compound, case, theory, remark, result
clean Al0.5Ga0.5As(110), "reaction Ga(CH3)3(g) → Ga(CH3)2* + CH3* (dissociative adsorption; Ga(CH3)2 goes to the As atom and CH3 to the Ga atom) at two bonded surface atoms (bare Ga and bare As), 1.36 nm² cell", r2SCAN+rVV10, one random arrangement of the alloy, "d_Ga-As (new bond, final state) 2.42 angstrom; d_C-Ga (new bond, final state) 1.97 angstrom"
clean InAs(110), "reaction Ga(CH3)3(g) → Ga(CH3)2* + CH3* (dissociative adsorption; Ga(CH3)2 goes to the As atom and CH3 to the In atom) at two bonded surface atoms (bare In and bare As), 1.57 nm² cell", r2SCAN+rVV10, -, "d_Ga-As (new bond, final state) 2.40 angstrom; d_C-In (new bond, final state) 2.17 angstrom"